First-principles data

| crystal | space group | system | method | remark | surface energy [J/m2] |
|---|---|---|---|---|---|
| Sc-Hf-Rh-Co compound ScHfRhCo | F-43m, cubic | (110)-oriented surface, 4.5 Å thick layer | HSE06 | doubtful: it includes the strain energy of another functional's geometry | 1.9 |
| Sc4TiIr5 | P4/mmm | (110) surface, 6.5 Å film | HSE06 | doubtful: it includes the strain energy of another functional's geometry | 2.2 |
| SrPdZnSn2 | P4/nmm | (100) surface, 9.1 Å film | HSE06 | doubtful: it includes the strain energy of another functional's geometry | 0.8 |
| ZrNiSi (zirconium nickel silicide) | P63mc, hexagonal | (11-20)-oriented surface, 8.0 Å thick layer | HSE06 | doubtful: it includes the strain energy of another functional's geometry | 2.5 |